Computed values

Crystal & Space group & Method & Formation energy from the elements [eV per atom] \\
\hline
orthorhombic Ni-In-Au-Ag compound Ni2In5Au3Ag2 & Imm2 & GGA-PBEsol & -0.07 \\